Computed values

SrLiBO3 (P21/c), La_Sr center, substitution level 1/4 by PBE0 -> calculated widest gap near the Fermi level 4.256 eV, calculated gap between filled and empty levels 2.214 eV, net spin moment of the cell 1 μB, largest spin moment on one atom 0.263 μB [measured: SrLiBO3 (P21/c): optical gap = 5.81 eV (powder, sol-gel phosphor host, Gd-doped samples studied, diffuse reflectance)]
Ti3Ir2Sn3 (P-62m), Nb substituting for Ti, 1 in 9 by PET-OMAD-S (machine-learned potential) -> substitution energy 0.77 eV
AlGa7Te2Se6 (P3m1), Cd_Ga center (site 3 of 7), substitution level 1/28 by PBEsol+D3 (remark: doubtful) -> net spin moment of the cell 0.174 μB, largest spin moment on one atom 0.011 μB
IrFe2Zr3 (P4/mmm), (110) surface plane, 6.8 Å thick film by HISS -> net moment 0.57 μB per atom
MnNbAs (P-62m), (10-10) surface plane, 16.7 Å thick film by PET-OMat-S (machine-learned potential) (remark: not the ground state) -> surface energy 1.75 J/m²
Cd2Rb2OSe2 (C2/m) by GGA-PBEsol -> bulk modulus 26 GPa
Sn2Zn3CuPt (P63/mmc), Pb_Sn center, substitution level 1/12 by GGA-PBEsol -> substitution energy 0.67 eV
Y3PSb2 (I4/mmm), (100) surface plane, 10.5 Å thick film by HSE -> calculated band gap 0.00 eV
ZrAl2PbO6 (P-3m1), (10-10) surface plane, 11.9 Å thick film by HSE -> electron affinity 2.44 eV
Pb2SnSeTe2 (P3m1), (11-20) surface, 6.7 Å film by optB86b-vdW -> electron affinity 4.14 eV
SnCdAg2S4 (Pm), neutral Ag_i center, 32-atom supercell, referenced to the pure elements by GGA-PBEsol -> defect formation energy 0.63 eV
AlZn4, (10-11) thin film, ~10 Å thick ({733} of the parent cubic lattice), outermost Zn replaced by Li by HSE -> calculated band gap 0.00 eV
Hf2CaSrO6 (Imm2) by r²SCAN -> lattice constant a 5.758 Å, lattice constant b 8.041 Å, lattice constant c 5.730 Å
Sn4TaSe10 (P-3m1), Nb_Sn center (site 2 of 2), substitution level 1/12 by rVV10 -> density of states within about 0.4 eV of the Fermi level 0.276 states/eV per atom
Zn5AuNi6 (P2/m), neutral Au_Ni center (next to 2 Au, 4 Ni and 6 Zn), cell size N_atoms = 24 by optB86b-vdW -> density of states within about 0.4 eV of the Fermi level 0.397 states/eV per atom
Pd3S8 (R-3), neutral H_i center, S-rich limit, 33-atom supercell by GGA-PBEsol -> defect formation energy 0.33 eV